* isolated Au adatom at the A-type step (square microfacet) of Zn(0001): transition-state theory on RPBE with r²SCAN+rVV10's prefactor (remark: the same calculation in r2SCAN+rVV10 missed its lab check on barriers; probably depends on the cell's size; the prefactor is assumed, and may be tenfold off; only a scale, as the barrier is under 3 kT) push-out rate per path for descending the step at 25 °C 3e+11 s⁻¹, push-out rate per path for descending the step at 100 °C 4.1e+11 s⁻¹, push-out rate per path for descending the step at 250 °C 5.6e+11 s⁻¹, push-out rate per path for descending the step at 400 °C 6.8e+11 s⁻¹
* single In atom adsorbed at a close-packed step of Al(100): transition-state theory on PBEsol with r²SCAN+rVV10's prefactor (remark: the same calculation in r2SCAN+rVV10 missed its lab check on barriers; the prefactor is assumed, and may be tenfold off) push-out rate per path for descending the step at 25 °C 4.4 s⁻¹, push-out rate per path for descending the step at 100 °C 950 s⁻¹, push-out rate per path for descending the step at 250 °C 430000 s⁻¹, push-out rate per path for descending the step at 400 °C 1.3e+07 s⁻¹
* single Nb atom adsorbed at a close-packed step of Ta(110): transition-state theory on r²SCAN+rVV10 with PBEsol's prefactor (remark: this method missed its lab check on barriers; the slab's magnetism may be an artefact; the prefactor is assumed, and may be tenfold off) push-out rate per path for descending the step at 25 °C 520000 s⁻¹, push-out rate per path for descending the step at 100 °C 1.1e+07 s⁻¹, push-out rate per path for descending the step at 250 °C 3.5e+08 s⁻¹, push-out rate per path for descending the step at 400 °C 2.4e+09 s⁻¹
* single Au atom adsorbed at a close-packed step of V(110): transition-state theory on r²SCAN+rVV10 with PBEsol's prefactor (remark: this method missed its lab check on barriers; the prefactor is assumed, and may be tenfold off) push-out rate per path for descending the step at 25 °C 2.8e+07 s⁻¹, push-out rate per path for descending the step at 100 °C 2.3e+08 s⁻¹, push-out rate per path for descending the step at 250 °C 2.6e+09 s⁻¹, push-out rate per path for descending the step at 400 °C 9.8e+09 s⁻¹
* single nickel adatom at the B-type step edge, with its triangular microfacet, on ruthenium (0001): transition-state theory on PBEsol (remark: the same calculation in r2SCAN+rVV10 missed its lab check on barriers; the prefactor is assumed, and may be tenfold off) push-out rate per path for descending the step at 25 °C 3.4e-05 s⁻¹, push-out rate per path for descending the step at 100 °C 0.088 s⁻¹, push-out rate per path for descending the step at 250 °C 690 s⁻¹, push-out rate per path for descending the step at 400 °C 99000 s⁻¹
* single Ni atom adsorbed at a close-packed step of Au(100): transition-state theory on PBEsol with r²SCAN+rVV10's prefactor (remark: the same calculation in r2SCAN+rVV10 missed its lab check on barriers; the prefactor is assumed, and may be tenfold off) push-out rate per path for descending the step at 25 °C 8.8e+06 s⁻¹, push-out rate per path for descending the step at 100 °C 1.2e+08 s⁻¹, push-out rate per path for descending the step at 250 °C 2.5e+09 s⁻¹, push-out rate per path for descending the step at 400 °C 1.3e+10 s⁻¹
* isolated Sn adatom at the A-type step (square microfacet) of Co(0001): transition-state theory on r²SCAN+rVV10 with RPBE's prefactor (remark: this method missed its lab check on barriers; the prefactor is assumed, and may be tenfold off) push-out rate per path for descending the step at 25 °C 170000 s⁻¹, push-out rate per path for descending the step at 100 °C 3.6e+06 s⁻¹, push-out rate per path for descending the step at 250 °C 1.2e+08 s⁻¹, push-out rate per path for descending the step at 400 °C 8.1e+08 s⁻¹
* single nickel adatom at the B-type step edge, with its triangular microfacet, on hafnium (0001): transition-state theory on RPBE with PBEsol's prefactor (remark: the same calculation in r2SCAN+rVV10 missed its lab check on barriers; the prefactor is assumed, and may be tenfold off) push-out rate per path for descending the step at 25 °C 5.8 s⁻¹, push-out rate per path for descending the step at 100 °C 1300 s⁻¹, push-out rate per path for descending the step at 250 °C 610000 s⁻¹, push-out rate per path for descending the step at 400 °C 1.9e+07 s⁻¹